(0001) face of alpha-quartz SiO2 bearing 9.7 fluorine atoms per square nanometer, etch step (*O)SiF3 + CF4(g) → *OCF3 + SiF4(g) (CF4 breaking the last Si-O back bond; once the site has reacted with 1 HF), 1.44 nm² cell / HSE06-D3(BJ)//r2SCAN+rVV10 (remark: one edge is a state of the slab's back) / lowest unoccupied eigenvalue of the reacted slab, referenced to the vacuum level, with no gas-phase products present -2.43 eV